Relaxed structures from a DFT study of these cases:
- tris(acetylacetonato)ruthenium adsorbed on bare W(110)
- the reaction Ru(acac)3 → Ru(acac)2* + acac* (Ru(acac)3 = tris(acetylacetonato)ruthenium) on bare W(110)
- the reaction Ru(acac)3 → C15H20O6Ru* + H* (by C-H scission; Ru(acac)3 = tris(acetylacetonato)ruthenium) on bare W(110)

They can include metastable forms and reference structures, such as a clean host or a free molecule. Learned potentials proposed many of the starting structures, and made any amorphous part.

A slab (C15H21O6RuW84, net moment 1 μB), relaxed in r2SCAN+rVV10 with the first 42 atoms held:
127
Lattice="12.9382 0 0 -5.9863 11.47 0 0 0 30" pbc="T T F"
W 3.862 0.273 6
W 11.586 0.819 6
W 6.373 1.366 6
W 1.159 1.912 6
W 8.883 2.458 6
W 3.669 3.004 6
W -1.545 3.55 6
W 6.18 4.096 6
W 0.966 4.643 6
W 8.69 5.189 6
W 3.476 5.735 6
W -1.738 6.281 6
W 5.986 6.827 6
W 0.772 7.374 6
W 8.497 7.92 6
W 3.283 8.466 6
W -1.931 9.012 6
W 5.793 9.558 6
W 0.579 10.104 6
W -4.635 10.651 6
W 3.09 11.197 6
W 0 0 8.235
W 7.724 0.546 8.235
W 2.51 1.092 8.235
W 10.235 1.639 8.235
W 5.021 2.185 8.235
W -0.193 2.731 8.235
W 7.531 3.277 8.235
W 2.317 3.823 8.235
W 10.042 4.37 8.235
W 4.828 4.916 8.235
W -0.386 5.462 8.235
W 7.338 6.008 8.235
W 2.124 6.554 8.235
W -3.09 7.1 8.235
W 4.635 7.647 8.235
W -0.579 8.193 8.235
W 7.145 8.739 8.235
W 1.931 9.285 8.235
W -3.283 9.832 8.235
W 4.442 10.378 8.235
W -0.772 10.924 8.235
W 6.352 1.361 10.445
W 8.71 5.174 10.448
W -1.731 6.261 10.447
W 0.55 10.115 10.449
W 3.852 0.271 10.466
W 11.572 0.812 10.485
W 1.159 1.91 10.474
W 8.868 2.434 10.48
W 3.672 3.012 10.466
W -1.54 3.541 10.466
W 6.184 4.102 10.472
W 0.973 4.648 10.468
W 3.483 5.744 10.49
W 5.991 6.838 10.523
W 0.776 7.378 10.476
W 8.489 7.904 10.513
W 3.279 8.467 10.51
W -1.949 8.988 10.477
W 5.798 9.563 10.5
W -4.642 10.638 10.496
W 3.062 11.189 10.49
W 2.553 1.109 12.618
W 5.046 2.162 12.612
W -0.192 2.752 12.613
W 7.526 3.256 12.617
W 2.309 3.833 12.636
W 10.041 4.33 12.598
W 4.802 4.863 12.648
W -0.4 5.461 12.618
W -0.58 8.176 12.62
W -0.795 10.894 12.601
W 7.671 0.505 12.73
W 10.282 1.657 12.662
W 7.384 5.89 12.715
W 2.106 6.519 12.657
W -3.078 7.031 12.731
W 4.591 7.565 12.743
W 1.822 9.252 12.724
W -3.279 9.86 12.654
W 4.483 10.365 12.661
W 0.056 0.054 12.758
W 7.124 8.808 12.777
O 10.033 0.372 14.293
O 6.26 7.63 14.272
O -4.281 8.981 14.277
O 4.109 9.111 14.325
C 8.661 0.388 14.698
C -3.621 7.79 14.719
C 2.727 9.185 14.735
C 6.973 6.496 14.751
C 8.43 6.622 14.778
Ru 5.889 10.241 14.768
C 2.094 10.508 14.763
O 0.466 0.05 14.937
H 2.999 0.728 15.184
H 1.981 2.173 15.296
H 8.874 5.794 15.324
H 1.173 10.477 15.338
H 5.228 5.543 15.543
H 2.762 7.216 15.583
H 8.819 2.29 15.66
H -2.026 8.859 15.655
C 2.269 1.256 15.827
C 8.458 1.284 15.889
C 6.253 5.779 15.851
C -2.735 8.063 15.901
C 2.444 8.228 15.856
C 1.082 0.391 16.024
H 7.396 1.348 16.133
H 6.758 4.842 16.085
H 1.374 8.198 16.068
H -2.165 7.167 16.156
H 9.003 0.898 16.76
H 2.763 1.517 16.761
H 6.207 6.402 16.754
H -3.328 8.37 16.772
H 2.984 8.532 16.761
O 5.7 10.126 16.828
C -5.31 11.458 17.294
C 6.513 10.674 17.639
H 1.279 0.355 18.112
C 6.212 10.44 19.093
H 6.11 9.369 19.272
H 5.249 10.897 19.333
H 6.975 10.851 19.751

A slab (C15H21O6RuW84, net moment 1 μB), relaxed in r2SCAN+rVV10 with the first 42 atoms held:
127
Lattice="12.9382 0 0 -5.9863 11.47 0 0 0 30" pbc="T T F"
W 3.862 0.273 6
W 11.586 0.819 6
W 6.373 1.366 6
W 1.159 1.912 6
W 8.883 2.458 6
W 3.669 3.004 6
W -1.545 3.55 6
W 6.18 4.096 6
W 0.966 4.643 6
W 8.69 5.189 6
W 3.476 5.735 6
W -1.738 6.281 6
W 5.986 6.827 6
W 0.772 7.374 6
W 8.497 7.92 6
W 3.283 8.466 6
W -1.931 9.012 6
W 5.793 9.558 6
W 0.579 10.104 6
W -4.635 10.651 6
W 3.09 11.197 6
W 0 0 8.235
W 7.724 0.546 8.235
W 2.51 1.092 8.235
W 10.235 1.639 8.235
W 5.021 2.185 8.235
W -0.193 2.731 8.235
W 7.531 3.277 8.235
W 2.317 3.823 8.235
W 10.042 4.37 8.235
W 4.828 4.916 8.235
W -0.386 5.462 8.235
W 7.338 6.008 8.235
W 2.124 6.554 8.235
W -3.09 7.1 8.235
W 4.635 7.647 8.235
W -0.579 8.193 8.235
W 7.145 8.739 8.235
W 1.931 9.285 8.235
W -3.283 9.832 8.235
W 4.442 10.378 8.235
W -0.772 10.924 8.235
W 6.352 1.361 10.445
W 8.71 5.175 10.448
W -1.731 6.261 10.447
W 0.55 10.115 10.449
W 3.853 0.27 10.466
W 11.572 0.812 10.485
W 1.159 1.91 10.473
W 8.868 2.434 10.48
W 3.672 3.012 10.466
W -1.541 3.541 10.466
W 6.184 4.102 10.472
W 0.973 4.647 10.468
W 3.483 5.743 10.49
W 5.991 6.838 10.523
W 0.776 7.378 10.476
W 8.489 7.904 10.513
W 3.279 8.467 10.509
W -1.949 8.988 10.477
W 5.798 9.563 10.499
W -4.641 10.638 10.496
W 3.061 11.189 10.49
W 2.554 1.109 12.618
W 5.047 2.161 12.612
W -0.193 2.753 12.613
W 7.526 3.256 12.618
W 2.309 3.833 12.636
W 10.041 4.33 12.598
W 4.801 4.862 12.648
W -0.4 5.461 12.618
W -0.579 8.176 12.621
W -0.794 10.894 12.601
W 7.673 0.504 12.732
W 10.282 1.656 12.662
W 7.385 5.891 12.716
W 2.106 6.519 12.657
W -3.077 7.033 12.731
W 4.591 7.565 12.741
W 1.824 9.252 12.725
W -3.28 9.861 12.655
W 4.483 10.363 12.659
W 0.057 0.056 12.758
W 7.125 8.808 12.777
O 10.042 0.365 14.292
O 6.264 7.619 14.264
O -4.284 8.988 14.281
O 4.114 9.11 14.326
C 8.669 0.386 14.698
C -3.62 7.797 14.718
C 2.732 9.184 14.735
C 6.98 6.491 14.752
C 8.437 6.624 14.775
Ru 5.889 10.246 14.769
C 2.1 10.506 14.764
O 0.463 0.058 14.938
H 2.992 0.745 15.162
H 1.977 2.188 15.32
H 8.885 5.799 15.323
H 1.18 10.478 15.34
H 5.237 5.539 15.548
H 2.765 7.215 15.582
H 8.835 2.287 15.66
H -2.027 8.868 15.655
C 2.271 1.26 15.826
C 8.471 1.282 15.89
C 6.261 5.779 15.856
C -2.733 8.07 15.899
C 2.447 8.226 15.856
C 1.087 0.391 16.022
H 7.41 1.349 16.137
H 6.769 4.845 16.096
H 1.378 8.197 16.067
H -2.161 7.176 16.152
H 9.017 0.894 16.759
H 2.78 1.499 16.758
H 6.214 6.407 16.755
H -3.327 8.374 16.771
H 2.987 8.529 16.762
O 5.716 10.112 16.829
C -5.294 11.445 17.292
C 6.537 10.652 17.639
H 1.301 0.336 18.109
C 6.262 10.384 19.092
H 6.271 9.306 19.265
H 5.257 10.735 19.336
H 6.982 10.863 19.751

A slab (C15H21O6RuW84, net moment 1 μB), relaxed in r2SCAN+rVV10 with the first 42 atoms held:
127
Lattice="12.9382 0 0 -5.9863 11.47 0 0 0 30" pbc="T T F"
W 3.862 0.273 6
W 11.586 0.819 6
W 6.373 1.366 6
W 1.159 1.912 6
W 8.883 2.458 6
W 3.669 3.004 6
W -1.545 3.55 6
W 6.18 4.096 6
W 0.966 4.643 6
W 8.69 5.189 6
W 3.476 5.735 6
W -1.738 6.281 6
W 5.986 6.827 6
W 0.772 7.374 6
W 8.497 7.92 6
W 3.283 8.466 6
W -1.931 9.012 6
W 5.793 9.558 6
W 0.579 10.104 6
W -4.635 10.651 6
W 3.09 11.197 6
W 0 0 8.235
W 7.724 0.546 8.235
W 2.51 1.092 8.235
W 10.235 1.639 8.235
W 5.021 2.185 8.235
W -0.193 2.731 8.235
W 7.531 3.277 8.235
W 2.317 3.823 8.235
W 10.042 4.37 8.235
W 4.828 4.916 8.235
W -0.386 5.462 8.235
W 7.338 6.008 8.235
W 2.124 6.554 8.235
W -3.09 7.1 8.235
W 4.635 7.647 8.235
W -0.579 8.193 8.235
W 7.145 8.739 8.235
W 1.931 9.285 8.235
W -3.283 9.832 8.235
W 4.442 10.378 8.235
W -0.772 10.924 8.235
W 6.352 1.361 10.445
W 8.71 5.175 10.449
W -1.731 6.261 10.447
W 0.55 10.115 10.449
W 3.853 0.271 10.466
W 11.572 0.812 10.485
W 1.159 1.91 10.473
W 8.868 2.434 10.48
W 3.672 3.012 10.466
W -1.541 3.541 10.466
W 6.184 4.103 10.472
W 0.973 4.648 10.468
W 3.483 5.743 10.49
W 5.991 6.838 10.522
W 0.776 7.378 10.476
W 8.489 7.904 10.513
W 3.279 8.467 10.509
W -1.949 8.988 10.477
W 5.798 9.563 10.5
W -4.641 10.638 10.496
W 3.062 11.189 10.49
W 2.554 1.109 12.617
W 5.047 2.162 12.612
W -0.192 2.752 12.613
W 7.526 3.256 12.618
W 2.309 3.833 12.636
W 10.04 4.329 12.598
W 4.801 4.863 12.648
W -0.4 5.461 12.618
W -0.579 8.176 12.621
W -0.795 10.894 12.601
W 7.672 0.505 12.731
W 10.282 1.656 12.663
W 7.384 5.891 12.717
W 2.106 6.519 12.658
W -3.077 7.032 12.73
W 4.589 7.564 12.742
W 1.824 9.252 12.725
W -3.28 9.861 12.655
W 4.483 10.365 12.66
W 0.057 0.056 12.758
W 7.125 8.808 12.776
O 10.038 0.372 14.296
O 6.265 7.619 14.263
O -4.282 8.985 14.279
O 4.114 9.109 14.325
C 8.666 0.388 14.698
C -3.62 7.795 14.718
C 2.731 9.185 14.734
C 6.979 6.491 14.754
C 8.436 6.623 14.776
Ru 5.891 10.243 14.767
C 2.099 10.508 14.763
O 0.464 0.055 14.936
H 2.99 0.758 15.152
H 1.966 2.193 15.328
H 8.884 5.797 15.323
H 1.179 10.478 15.339
H 5.236 5.544 15.553
H 2.762 7.215 15.582
H 8.822 2.29 15.66
H -2.027 8.867 15.654
C 2.269 1.263 15.824
C 8.461 1.284 15.889
C 6.26 5.784 15.86
C -2.732 8.068 15.899
C 2.445 8.227 15.856
C 1.092 0.384 16.02
H 7.4 1.348 16.134
H 6.767 4.849 16.103
H 1.376 8.2 16.067
H -2.159 7.174 16.152
H 9.008 0.9 16.76
H 2.782 1.497 16.756
H 6.214 6.414 16.757
H -3.326 8.373 16.771
H 2.987 8.53 16.761
O 5.733 10.089 16.828
C -5.278 11.424 17.288
C 6.559 10.622 17.636
H 1.321 0.311 18.104
C 6.298 10.337 19.088
H 6.306 9.257 19.248
H 5.296 10.688 19.347
H 7.025 10.807 19.746
